LaAlI (space group P-3m1) by vdW-DF-cx → exfoliation energy (E_exf) 14.6 meV/Å²
thallous fluoride (space group Pbcm) by vdW-DF-cx → exfoliation energy (E_exf) 17.7 meV/Å²
GdSAt (space group Pmmn) by r²SCAN+rVV10 → exfoliation energy (E_exf) 12.8 meV/Å²
MnBrCl (space group Pmm2) by r²SCAN+rVV10 → exfoliation energy (E_exf) 12.0 meV/Å²